{"compound": "Mg migration along the Ti-terminated Ir(111)/TiN(111) coincidence interface", "system": "16:13 lattice match, 13.9° rotation, strains of 0.8% and 0.8% in TiN", "method": "RPBE", "remark": "the same calculation in r2SCAN missed its lab check; an idealized interface; metastable, as the host can rebuild around the defect", "segregation energy from the Ir lattice interior, most stable bulk site as reference (negative = stable segregation) [eV]": -0.14}
{"compound": "B diffusion along the Σ5 (001) twist grain boundary in fcc Ir", "method": "DFT-PBEsol", "remark": "the same calculation in r2SCAN missed its lab check", "segregation energy from the Ir lattice interior, most stable bulk site as reference (negative = stable segregation) [eV]": -1.49}